Calculated properties

Sc2SeS2 (Fddd)
functional: diffusion Monte Carlo on cohesion (with LDA's fixed nodes)
cohesive energy by diffusion Monte Carlo: 5.32 eV per atom

alpha-gallium fluoride
functional: diffusion Monte Carlo on cohesion (with LDA's fixed nodes)
cohesive energy by diffusion Monte Carlo: 4.48 eV per atom
experiment: cohesive energy = 4.35 eV per atom (heats of formation)